Computed values

Within r2SCAN+SOC, Au2Al (space group No. 225) is found to have a D(E) averaged from about 0.2 eV below to about 0.2 eV above EF of 0.329 states/eV per atom and a mean magnitude of the group velocity on the Fermi surface of 12.89 10⁵ m/s.
Within LDA, a sheet of ZrTiS2Se2 (space group P2/m) (2 layers) is found to have a D(E) averaged from about 0.2 eV below to about 0.2 eV above EF of 0.123 states/eV per atom.
a (11-20)-oriented Cu3Al4 surface (space group No. 166) (thickness t = 7.0 Å) was studied in r2SCAN+D3(BJ), where its D(E) averaged from about 0.2 eV below to about 0.2 eV above EF equals 0.378 states/eV per atom.
HfNiGa (space group No. 189) was studied in PBEsol, where its D(E) averaged from about 0.2 eV below to about 0.2 eV above EF equals 0.317 states/eV per atom.
a (100)-oriented AuAg2Sn surface (space group No. 119) (thickness t = 4.3 Å) was studied in HISS (remark: doubtful), where its D(E) averaged from about 0.2 eV below to about 0.2 eV above EF equals 0.289 states/eV per atom.
a (010)-oriented CrRu2 surface (space group No. 62) (thickness t = 8.0 Å) was studied in vdW-DF2, where its D(E) averaged from about 0.2 eV below to about 0.2 eV above EF equals 1.094 states/eV per atom.
Within LDA, BaCaSb (space group No. 129) is found to have a D(E) averaged from about 0.2 eV below to about 0.2 eV above EF of 1.692 states/eV per atom.
a (001)-oriented Pd5Al2 surface (space group No. 15) (thickness t = 3.6 Å) was studied in BEEF-vdW (remark: doubtful), where its D(E) averaged from about 0.2 eV below to about 0.2 eV above EF equals 0.359 states/eV per atom.
Within r²SCAN, a (100)-oriented Zn2InAl2 surface (space group No. 139) (thickness t = 7.9 Å) (remark: doubtful) is found to have a D(E) averaged from about 0.2 eV below to about 0.2 eV above EF of 0.307 states/eV per atom.
a (100)-oriented SrPt2GaAl surface (space group No. 119) (thickness t = 8.4 Å) was studied in r²SCAN, where its D(E) averaged from about 0.2 eV below to about 0.2 eV above EF equals 0.431 states/eV per atom.
Within LDA, a (100)-oriented Pt4CuAl3 surface (space group No. 69) (thickness t = 9.9 Å) (remark: doubtful) is found to have a D(E) averaged from about 0.2 eV below to about 0.2 eV above EF of 0.383 states/eV per atom.
Within PBEsol, the (100) surface of IrO2 (space group P42/mnm) (4.5 Å film) is found to have a D(E) averaged from about 0.2 eV below to about 0.2 eV above EF of 0.935 states/eV per atom.